Calculated properties

LaBe [P63/mmc] / PBEsol with the coupling to phonons / Sommerfeld coefficient 2.98 mJ/(mol K²)
AgHf4Pd [P4/mmm, No. 123] / PBEsol with the coupling to phonons / Sommerfeld coefficient 10.60 mJ/(mol K²)
KRh6Sb4 [P-6m2, No. 187] / PBEsol with the coupling to phonons / Sommerfeld coefficient 21.66 mJ/(mol K²)
Bi4Lu3Sc [Pm-3m, No. 221] / PBEsol with the coupling to phonons / Sommerfeld coefficient 3.58 mJ/(mol K²)
CaCoGe2 [Cmcm, No. 63] / PBEsol with the coupling to phonons / Sommerfeld coefficient 8.91 mJ/(mol K²)
Ba2ORb [Cmme, No. 67] / PBEsol with the coupling to phonons / Sommerfeld coefficient 9.07 mJ/(mol K²)
CNb2Si2Th [P4/mmm, No. 123] / PBEsol with the coupling to phonons / Sommerfeld coefficient 10.70 mJ/(mol K²)
Ir3Si [I4/mcm, No. 140] / PBEsol with the coupling to phonons / Sommerfeld coefficient 9.96 mJ/(mol K²)
Pt5InP [P4/mmm] / PBEsol with the coupling to phonons / Sommerfeld coefficient 3.52 mJ/(mol K²)
LaReSi2 [Cmcm] / PBEsol with the coupling to phonons / Sommerfeld coefficient 6.48 mJ/(mol K²)
TiTa6W [R3m] / PBEsol with the coupling to phonons / Sommerfeld coefficient 46.35 mJ/(mol K²)
In7K2 [P-3m1, No. 164] / PBEsol with the coupling to phonons / Sommerfeld coefficient 17.96 mJ/(mol K²)
α-ditantalum carbide / PBEsol with the coupling to phonons / Sommerfeld coefficient 1.79 mJ/(mol K²)
TlInBi [P63/mmc] / PBEsol with the coupling to phonons / Sommerfeld coefficient 6.62 mJ/(mol K²)
H5Ir2Mg3 [Cm, No. 8] / PBEsol with the coupling to phonons / Sommerfeld coefficient 5.18 mJ/(mol K²)
AlTh2 [I4/mcm, No. 140] / PBEsol with the coupling to phonons / Sommerfeld coefficient 11.36 mJ/(mol K²)
half-Heusler AuLiSb / PBEsol with the coupling to phonons / Sommerfeld coefficient 3.80 mJ/(mol K²)
AgCa2Ga [Fm-3m, No. 225] / PBEsol with the coupling to phonons / Sommerfeld coefficient 8.34 mJ/(mol K²)
Hf2ZnH2 [I4/mmm] / PBEsol with the coupling to phonons / Sommerfeld coefficient 5.99 mJ/(mol K²)
Nb3GaB4 [P-6m2] / PBEsol with the coupling to phonons / Sommerfeld coefficient 8.69 mJ/(mol K²)
Cu2InZr [Fm-3m, No. 225] / PBEsol with the coupling to phonons / Sommerfeld coefficient 4.17 mJ/(mol K²)
LiRh3Tc2 [P-6m2, No. 187] / PBEsol with the coupling to phonons / Sommerfeld coefficient 25.50 mJ/(mol K²)
GeLaORu [P4/nmm, No. 129] / PBEsol with the coupling to phonons / Sommerfeld coefficient 6.78 mJ/(mol K²)
AlReTh [Imma, No. 74] / PBEsol with the coupling to phonons / Sommerfeld coefficient 10.18 mJ/(mol K²)